Computed values

* h-BN (P63/mmc), Si_B–C_N, at the measured lattice, charge +1, spin 1/2, about Cs symmetry, nucleus: Si with 3 N at 1.67 to 1.94 Å and 1 C at 1.74 Å, part of the defect, 1.74 Å from the atom with the most spin: DD-PBE0 on HSE06 geometries Voronoi spin population of the atom 0.025 electrons
* ordered Hf0.5Zr0.5O2 (Pc), Y_Hf–N_O, polar orthorhombic phase, Hf and Zr in alternate (001) planes, charge +3, spin 1/2, on the O site with 2 Hf and 1 Zr at a mean 2.11 Å, about C1 symmetry, nucleus: Y with 7 O at 2.09 to 2.77 Å and 1 N at 2.34 Å, part of the defect, 2.34 Å from the atom with the most spin: DD-PBE0 on HSE06 geometries Voronoi spin population of the atom 0.021 electrons
* SiH2Cl2* → SiH2Cl* + Cl* on the Si-terminated NbSi2(10-12) surface with 7.8 CH3O/nm² preadsorbed, cell cross-section 1.53 nm^2: RPBE//rev-vdW-DF2 (remark: not checked against measurements; the surface itself rearranges; an adsorbed state may be short-lived; it may split as it lands; the layer rearranges into a higher form than its reference, and a lower one may exist) reaction energy relative to isolated adsorbed species, without coadsorbate interactions 1.71 eV
* monoclinic Ga2O3, V_Ga–Zr_Ga, Ga sites with 4 O ligands, mean bond length 1.84 Å, and 4 O ligands, mean bond length 1.84 Å, net spin moment 1 μB when the charge is +1 and 2 μB when it is 0, metastable geometry at charge +1: HSE06 (remark: it has rearranged away from the named sites; one charge is never the lowest (negative U); may be a broken-symmetry spin state; the carrier's state changes on the way, so the curve is extrapolated; its two charges lie on unlike sites; from an extrapolated curve; such barriers missed their lab check, and real ones can be far lower) height of the crossing point above the initial-state minimum in the configuration coordinate diagram, electron capture at q = +1 0.86 eV, Marcus-theory energy barrier to electron capture, initial charge +1 1.26 eV